monoclinic Ti₂MoAl₂ (C2/m, No. 12) by r²SCAN+SOC => density of states within about 0.2 eV of the Fermi level 0.656 states/eV per atom
LaNiAl3 (I4mm) by PBEsol => density of states within about 0.2 eV of the Fermi level 0.583 states/eV per atom, shear modulus (Hill average) 50.23 GPa, Young's modulus (Hill average) 127.4 GPa, elastic constant C11 163.2 GPa, elastic constant C12 38.68 GPa, elastic constant C13 70.15 GPa
monoclinic CaFe₃ZnAl (P2/m, No. 10) by r²SCAN+rVV10 => density of states within about 0.2 eV of the Fermi level 0.648 states/eV per atom, spin polarisation near the Fermi level -28.73 %, largest spin moment on one atom 2.784 μB
monoclinic TaTi₃CN (Cm, No. 8) by HSEsol+SOC => density of states within about 0.2 eV of the Fermi level 0.533 states/eV per atom
tetragonal Hf₄FeNi (P4/mmm, No. 123) by AM05 => density of states within about 0.2 eV of the Fermi level 1.075 states/eV per atom
rhombohedral Sr₂CuGa (R3m, No. 160) by r²SCAN+SOC => density of states within about 0.2 eV of the Fermi level 0.779 states/eV per atom
cubic ScHfMo₄ (F-43m, No. 216) by optB88-vdW => density of states within about 0.2 eV of the Fermi level 0.771 states/eV per atom, shear modulus (Hill average) 56.82 GPa, Young's modulus (Hill average) 154.5 GPa, elastic constant C11 241.6 GPa, elastic constant C12 154.8 GPa, elastic constant C44 68.07 GPa
tetragonal ZrPS (P4/nmm, No. 129) by LDA (VWN) => density of states within about 0.2 eV of the Fermi level 0.329 states/eV per atom